First-principles data

Task: estimate the DFT (r2SCAN) result for AuAsTeO6 in P-31c.
Answer: ε′(633 nm) 4.4 and ε″(633 nm) 1.5

Task: estimate the DFT (r2SCAN) result for orthorhombic MoRh5Pt2 in No. 55.
Answer: product of resistivity and electron mean free path along the least favourable axis 10.9 ×10⁻¹⁶ Ω m²

Task: estimate the DFT (r2SCAN) result for AgPdSe3 in C2/m.
Answer: plasma frequency 2.71 eV, rms electron group velocity at E_F 4.21 ×10⁵ m/s, bulk resistivity × electron mean free path 29.8 ×10⁻¹⁶ Ω m², lowest free-carrier plasma energy 1.23 eV, highest plasma frequency ω_p in any direction 3.50 eV and ρλ product along the best axis 18.2 ×10⁻¹⁶ Ω m²

Task: estimate the DFT (r2SCAN) result for tetragonal Y5SnSi2 in No. 140.
Answer: density of states at the Fermi level with spin-orbit coupling 0.67 per eV per atom

Q: What does DFT (r2SCAN) give for trigonal CeCuAsH in No. 164?
A: The calculated energy gap is 0.00 eV.

Q: What does DFT (r2SCAN) give for orthorhombic IrPdSi in No. 62?
A: The per-atom electron population of the occupied Ir(5d) states is 8.2, the E_F-referenced center of mass of the occupied Ir 5d partial DOS is -3.37 eV, the per-atom electron population of the occupied Pd(4d) states is 9.3, the E_F-referenced center of mass of the occupied Pd 4d partial DOS is -3.32 eV, the per-atom electron population of the occupied Si(3p) states is 2.7 and the E_F-referenced center of mass of the occupied Si 3p partial DOS is -4.91 eV.

Q: What does DFT (r2SCAN) give for orthorhombic Pd5AuBi2 in No. 51?
A: The ε′(633 nm) is -2.2 and the ε″(633 nm) is 19.

Q: What does r2SCAN+U+rVV10 give for triclinic CuOs2F12 in No. 2?
A: The abs(m_spin) on Cu (SOC) is 0.78 Bohr magnetons and the abs(m_spin) on Os (SOC) is 1.27 Bohr magnetons.

Task: estimate the r2SCAN+rVV10 result for monoclinic C6H12O6 in No. 4.
Answer: density-of-states mass of conduction electrons 3.3 m0, effective density of states in the conduction band at 300 K 1.5e+20 cm⁻³, energy separation to the next conduction band 0.00 eV, hole effective mass 6.0 m0, m*_DOS,h 7.0 m0 and effective density of states for holes at T = 300 K 4.7e+20 cm⁻³

Q: What does DFT (r2SCAN) give for triclinic Sr4(BO3)2(O2) in No. 2?
A: The stiffness matrix element C44 is 34.6 GPa, the stiffness matrix element C55 is 25.4 GPa, the stiffness matrix element C66 is 20.6 GPa, the stiffness matrix element C14 is -2.0 GPa, the stiffness matrix element C15 is -1.1 GPa and the stiffness matrix element C16 is -4.8 GPa.

Task: estimate the DFT (r2SCAN) result for orthorhombic Rh3Zn2Ge in No. 65.
Answer: shear modulus G 84.7 GPa, E 223 GPa, Poisson ratio 0.32, D_calc 10.6 g/cm³, incompressibility K 204 GPa and Ranganathan–Ostoja-Starzewski anisotropy index 0.06

Task: estimate the hybrid DFT (HSE06) result for MnCrTi(PO4)3 in R3c.
Answer: magnitude of the largest Mn magnetic moment within atomic spheres 4.34 Bohr magnetons and magnitude of the largest Cr magnetic moment within atomic spheres 2.41 Bohr magnetons

Task: estimate the r2SCAN+U result for rhombohedral Sr2FeRhO6 in No. 148.
Answer: R(450 nm) 19 %, R(550 nm) 19 %, R(633 nm) 21 % and R(650 nm) 22 %

Task: estimate the DFT (r2SCAN) result for tetragonal Ra3OsO6 in No. 87.
Answer: formation energy from the elements -2.24 eV/atom

Q: What does DFT (r2SCAN) give for tetragonal La2Au4Al3Sn in No. 115?
A: The density of states at the Fermi level with spin-orbit coupling is 0.45 per eV per atom.

Task: estimate the DFT (r2SCAN) result for Rh2Pt9Zn in P4/mmm.
Answer: PDOS(E_F) of rhodium 4d orbitals per eV per atom of Rh 1.91, PDOS(E_F) of platinum 5d orbitals per eV per atom of Pt 1.20 and PDOS(E_F) of zinc 3d orbitals per eV per atom of Zn 0.010